First-principles data

At the transition-state theory on rev-vdW-DF2//r2SCAN+rVV10 level, the reaction Mo(CO)6 → Mo(CO)5* + CO* at a full inhibitor layer of butyl(dimethylamino)dimethylsilane (bound by SiMe2(nBu)(NMe2) → SiC8H20N* + ½ H2; 2.0 per nm²), less one molecule per cell, on bare W(110) (1.48 nm² cell, gas at 10 Pa) (remark: not checked against measurements; from a constrained structure, not a true saddle; with estimated vibrations) shows a log10 of the reverse rate constant in s⁻¹ (250 °C) of 11.6 and a log10 of the reaction probability per collision (250 °C) of 0.0.